{"compound": "quartz (SiO2)", "space_group": "P3221, no. 154", "system": "Pd-for-Si substitution (PdSi)", "method": "DFT (r2SCAN)", "remark": "this charge state isn't settled", "distance from the Pd atom to its nearest neighbour, O (charge +1) [Å]": 1.86, "displacement of the Pd atom from the lattice site (charge +1) [Å]": 0.17, "distance from the Pd atom to its nearest neighbour, O (charge -2) [Å]": 2.04, "displacement of the Pd atom from the lattice site (charge -2) [Å]": 0.64}
{"compound": "AlMe3 adsorbed on bare α-Al2O3(1-102)", "system": "adsorbed as the whole molecule, 0.82 per square nanometre", "method": "RPBE-D3//r2SCAN+rVV10", "remark": "not checked against measurements; counts from the monomer, though the vapour can be largely dimers", "adsorption energy (negative if bound) [eV]": -2.20}
{"compound": "beta-Ga2O3", "space_group": "C2/m, no. 12", "system": "N interstitial defect (N(i)), M_tot = 1 μ_B at q = 0, M_tot = 0 μ_B at q = -1, metastable state at q = -1", "method": "DFT (r2SCAN)", "remark": "a lower electronic state was found; such values missed their lab check", "relaxation energy (charge 0, from the geometry of charge -1) [eV]": 1.28, "Huang Rhys factor (charge 0, from the geometry of charge -1)": 39, "effective phonon energy (charge 0, along the 0/-1 configuration coordinate) [meV]": 28, "relaxation energy (charge -1, from the geometry of charge 0) [eV]": 1.20, "Huang Rhys factor (charge -1, from the geometry of charge 0)": 31, "effective phonon energy (charge -1, along the 0/-1 configuration coordinate) [meV]": 33}
{"compound": "amorphous multicomponent oxide with In, Ga and Zn cations in a mole ratio of 2:1:2", "system": "Zn atom (bonded to 4 O; to 5 O without the defect; 3.84 Å from the defect) at an O vacancy (charge 0; the missing O was bonded to 1 In and 2 Ga; nearest metals Ga at 1.6 Å, Ga at 1.6 Å, In at 2.7 Å, Ga at 3.2 Å and Zn at 3.3 Å)", "method": "DFT (r2SCAN)", "remark": "such values missed their lab check; a learned potential made the glass", "quadrupole coupling C_Q of ⁶⁷Zn [MHz]": 15.3, "field-gradient asymmetry η": 0.58}
{"compound": "zinc-blende GaAs", "space_group": "F-43m", "system": "Br on As's site, charge +2, no free-carrier scattering", "method": "r2SCAN + T-matrix and Boltzmann transport", "remark": "this method missed its lab check on dopants that give free carriers; the defect's scattering is probably a little low", "threshold defect concentration (lowering the lattice thermal conductivity at 300 K by 10%) [cm⁻³]": 1.1e+19, "threshold defect concentration (lowering the lattice thermal conductivity at 300 K by 50%) [cm⁻³]": 1.5e+20}
{"compound": "C at the Σ11 (332) symmetric tilt grain boundary about [1-10] in bcc Mo", "system": "most stable site, solute coverage of 1 atom per 0.93 nm²", "method": "DFT (r2SCAN)", "shortest C-Mo distance from the solute [Å]": 2.07, "Bader charge of the C solute [e]": -1.53, "Voronoi volume of the C solute [Å³]": 9.9}
{"compound": "amorphous phase of InGaZnO4 (270 K/ps quench)", "system": "O atom (bonded to 1 In, 1 Ga and 2 Zn at 1.94 to 2.28 Å), non-defective cell, melt-quench realization 7", "method": "r2SCAN with semicore states", "remark": "such values missed their lab check; a learned potential made the glass", "quadrupole coupling C_Q of ¹⁷O [MHz]": 2.45}
{"compound": "W(110) (clean surface)", "system": "C atom (bonded to 3 H and O) of intact adsorbed SiMe3(OMe), adsorbed at an areal density of 0.88/nm²", "method": "r2SCAN on r2SCAN+rVV10 geometries", "Bader charge of C (ground state) [e]": 0.42, "Bader charge of C (with the core hole, counting its charge) [e]": -0.64, "adsorbate's gain of Bader electrons with the core hole (which overstates the charge transfer)": 0.47}
{"compound": "reaction Ru(CH3C(O)CHC(CH2)O)(acac)2* → Ru(acac)2* + CH3C(O)CHC(CH2)O* on Ru(10-15)", "system": "acac: acetylacetonate", "method": "r2SCAN+rVV10//rev-vdW-DF2", "remark": "this method puts whole depositions too far uphill", "reaction energy (each species adsorbed separately) [eV]": -1.20}
{"compound": "Σ7 (41-50) twin boundary in WC-type MoP", "method": "PBEsol + Landauer transport", "remark": "the same calculation in r2SCAN missed its lab check on pure metals' clean boundaries", "specific resistance [fΩ m²]": 3.15, "mean electron reflection probability [%]": 66.1, "Landauer conductance per area [×10¹⁵ S/m²]": 0.2094}
{"compound": "substitutional F on the O site in amorphous In-Ga-O (In:Ga = 3:1)", "system": "parent site O, CN = 4: Ga (1.85 Å), In (2.17, 2.31, 2.32 Å)", "method": "DFT (r2SCAN)", "remark": "a learned potential made the glass; not checked against measurements; one site in one model", "reaction energy of filling the O vacancy (negative if favourable) (from ½F2, charge 0 when empty and +1 when filled, Fermi level at the conduction band minimum) [eV]": -4.76, "reaction energy of filling the O vacancy (negative if favourable) (from ½F2, charge +2 when empty and +1 when filled, Fermi level at the conduction band minimum) [eV]": -4.47}
{"compound": "thermal ALD of Al3Ti on Al-terminated Al3Ti(110) from Ti(N(CH3)2)4, then AlCl3, then H2", "system": "doses: 10 Pa for 2 s then 100 Pa for 10 s then 100 Pa for 10 s, with 5 s purges", "method": "a mean-field microkinetic model on r2SCAN+rVV10//rev-vdW-DF2 (worse than guessing on published processes)", "remark": "this model missed its lab check; the model has no sink for the precursor's carbon, so any that stays limits growth; saturation is unsure, as dense layers rebuild the surface; etching, with solid AlN favoured; that may be false, as this functional puts deposition too far uphill; not yet steady", "net Al growth per cycle (400 °C) [atoms/nm²]": -0.66, "net Ti growth per cycle (400 °C) [atoms/nm²]": -0.22}
{"compound": "monoclinic ZrO2(-111), hydroxylated (4.5 bridging OH per nm²)", "system": "reaction O-H* + HfCl4 → O-HfCl3* + HCl at a full inhibitor layer of butylphosphonic acid (bound by BuPO3H2 + OH* → PC4H10O3* + H2O; 4.5 per nm²), 10 Pa gas pressure, 1.33 nm² cell", "method": "transition-state theory on rev-vdW-DF2//r2SCAN+rVV10", "remark": "not checked against measurements; from a constrained structure, not a true saddle; the reference layer relaxed to a lower form; with estimated vibrations", "log10 of the rate constant of the reaction from the adsorbed state in s⁻¹ (250 °C)": -32.9}
{"compound": "amorphous In-Ga-Zn oxide (In:Ga:Zn = 1:1:2)", "system": "O atom (bonded to 2 Ga and 1 Zn; 3.41 Å from the defect) at an O vacancy (charge +2; the missing O was bonded to 2 Ga and 1 Zn; nearest metals Ga at 2.1 Å, Zn at 2.4 Å, Zn at 3.1 Å, Ga at 3.2 Å and Zn at 3.5 Å)", "method": "HSE06 on r2SCAN geometries", "remark": "such values missed their lab check; a learned potential made the glass", "quadrupole coupling C_Q of ¹⁷O [MHz]": 5.79}
{"compound": "aqueous conversion of [Ni(C4H4O5)(H2O)5] (octahedral, triplet, ligand bound by 1 carboxyl O, protonated at alcohol O) to [Ni(C4H4O5)(H2O)3] (octahedral, triplet, ligand bound by 1 alcohol OH and 2 carboxyl O, protonated at coordinated alcohol O)", "system": "balanced by liquid water; ligand, in any protonation state: L-malate", "method": "ωB97M-V/SMD//B3LYP-D4 with no outer waters", "remark": "not checked against measurements", "standard Gibbs energy change at 25 °C [kJ/mol]": -14.8}
{"compound": "BH3 on the (111) surface of iridium precovered with 7.8 fluorine atoms per nm²", "system": "lateral cell area: 1.03 nm²", "method": "rev-vdW-DF2", "net Bader charge on the adsorbate [e]": 0.17, "work function change on adsorption [eV]": -0.33, "highest harmonic wavenumber of the adsorbate [cm-1]": 1818}
{"compound": "Ga on Ge's site in free-standing monolayer GeS (puckered)", "method": "hybrid DFT (HSE06)", "remark": "such sites, shapes and spins missed their lab check", "net spin moment (charge +1) [μB]": 0.0, "distance from the Ga atom to its nearest neighbour, S (charge +1) [Å]": 2.21, "Bader charge of the Ga atom (charge +1) [e]": 1.29, "net spin moment (charge 0) [μB]": 1, "distance from the Ga atom to its nearest neighbour, S (charge 0) [Å]": 2.36, "Bader charge of the Ga atom (charge 0) [e]": 0.94}
{"compound": "wurtzite AlN with 33.3% Ga on the cation sublattice", "system": "stress-free, one Al32Ga16N48 SQS, homogeneous ferroelectric reversal along the path through the layered-hexagonal nonpolar reference", "method": "DFT (r2SCAN)", "remark": "not checked against measurements", "switching barrier [meV per formula unit]": 357.4, "energy of the reversed state relative to the start, with the dopants left in place [meV per formula unit]": 0.0}
{"compound": "H2 adsorbed on Co/Si-terminated CoSi2(110)", "method": "rev-vdW-DF2", "remark": "this method missed its lab check", "adsorption energy (negative if bound) [eV]": -0.39}
{"compound": "gaseous tetrakis(tert-butoxo)titanium (Ti(OtBu)4)", "system": "C atom (bonded to O and 3 C; one of 4 alike), molecule in vacuo", "method": "RPBE ΔSCF on r2SCAN+rVV10 geometries", "core-level C 1s binding energy (from the vacuum level, calibrated to one measured line) [eV]": 291.62, "core-level C 1s binding-energy shift (relative to C bonded to 4 H in gaseous CH4) [eV]": 0.78}
{"compound": "SiF3 adsorbed on Ru/Si-terminated CsCl-type RuSi(110)", "method": "r2SCAN+rVV10//rev-vdW-DF2", "remark": "the same calculation in rev-vdW-DF2 missed its lab check", "formation energy (against HF(g), SiH4(g) and H2(g)) [eV]": -5.19}
{"compound": "SiH3 on clean TiN(100)", "system": "adsorbed as the whole molecule, 0.86 per square nanometre", "method": "rev-vdW-DF2", "remark": "the same calculation in r2SCAN+rVV10 missed its lab check; the program warned about an electronic state", "adsorption energy (negative if bound) [eV]": -2.03}
{"compound": "Si(100)-(2×1), with one NH2 and one H on each dimer, and every NH2 on the same side of the row", "system": "reaction N-H* + GaMe3 → N-GaMe2* + CH4 (first ligand exchange), 1.18 nm² cell", "method": "rev-vdW-DF2//r2SCAN+rVV10", "remark": "not checked against measurements", "adsorption energy before reaction (negative if bound) [eV]": -0.91, "reaction energy (from the separated reactants to the separated products) [eV]": -1.37, "reaction energy (from the separated reactants to the adsorbed products, before desorption) [eV]": -1.54, "desorption energy of the gaseous product [eV]": 0.17}
{"compound": "gaseous gallium trifluoride (GaF3)", "system": "Ga atom (bonded to 3 F), molecule in vacuo", "method": "HSE06 ΔSCF on r2SCAN+rVV10 geometries", "remark": "its lab check passed, but lacked some of these elements", "core-level Ga 2p3/2 binding-energy shift (relative to Ga bonded to 3 C in gaseous GaMe3) [eV]": 4.12}
{"compound": "gaseous CrOBr3", "system": "name: tribromooxochromium", "method": "ωB97M-V//ωB97X-D3(BJ)", "remark": "not checked against measurements; unsure, as CCSD(T) disagrees; the double hybrid and the other functionals disagree", "vertical ionization energy [eV]": 10.14, "anion vertical detachment energy [eV]": 4.99}
{"compound": "H2 adsorbed on Si0.5Ge0.5(100)-(2×1), with one H on each dimer atom", "system": "coverage 0.82 per nm², intact", "method": "HSE06-D3//r2SCAN+rVV10", "remark": "not checked against measurements; has an imaginary mode, so may not be a minimum; one random arrangement of the alloy", "adsorption energy (negative if bound) [eV]": -0.08}
{"compound": "monoclinic (P21/c) HfO2 with Gd on 6.25% of the cation sites and Ta on 6.25% of the cation sites", "system": "stress-free, one quasi-random Hf28Gd2Ta2O64 cell", "method": "hybrid DFT (HSE06)", "remark": "not checked against measurements", "mean optical permittivity": 4.30}
{"compound": "C", "space_group": "Fd-3m, no. 227", "system": "substitutional Rh dopant (RhC), charge-state-specific ground-state geometry", "method": "hybrid DFT (HSE06)", "transition level above the valence band top at a hydrostatic volume change of -1.5% (+1/0) [eV]": 2.908, "transition level above the valence band top at a hydrostatic volume change of +1.5% (+1/0) [eV]": 2.860, "transition level above the valence band top at -2% biaxial strain in the (001) plane in the most favourable orientation (+1/0) [eV]": 2.737, "transition level above the valence band top at +2% biaxial strain in the (001) plane in the most favourable orientation (+1/0) [eV]": 2.479, "transition level above the valence band top at -1% strain under uniaxial stress along [110] in the most favourable orientation (+1/0) [eV]": 2.801, "transition level above the valence band top at +1% strain under uniaxial stress along [110] in the most favourable orientation (+1/0) [eV]": 2.731}
{"compound": "subsurface interstitial Si under the Rh(111) surface", "system": "1.8 Si atoms/nm², most stable site 2.15 to 4.3 Å deep", "method": "rev-vdW-DF2", "remark": "metastable, as a structure with a displaced host atom lies lower", "largest displacement of a host atom [Å]": 0.43, "strain energy of the host lattice [eV]": 3.06}
{"compound": "gas-phase reaction SnF4(NHMe2) → SnF4 + HNMe2", "method": "ωB97M-V//PBE0-D3(BJ)", "remark": "not checked against measurements", "bond dissociation enthalpy at 298 K [kJ/mol]": 138.9, "Gibbs energy of reaction at 298 K and 1 bar [kJ/mol]": 91, "Gibbs energy of reaction at 500 K and 1 bar [kJ/mol]": 57, "Gibbs energy of reaction at 700 K and 1 bar [kJ/mol]": 24}
{"compound": "SiH3_ads → SiH2_ads + H_ads on silicon-terminated TiSi2(111) with the C54 structure", "method": "RPBE//rev-vdW-DF2", "remark": "not checked against measurements", "reaction energy (each species adsorbed separately) [eV]": -0.12}
{"compound": "reactant complex of the gas-phase abstraction Cu(iPr-amd) + H → Cu(CH3CH(CH3)NC(CH3)NC(CH3)CH3) + H2", "system": "doublet; iPr-amd: N,N'-diisopropylacetamidinate", "method": "PBE0-D3(BJ)//ωB97X-D3(BJ)", "remark": "not checked against measurements", "enthalpy at 298 K relative to the separated reactants [kJ/mol]": -191.5}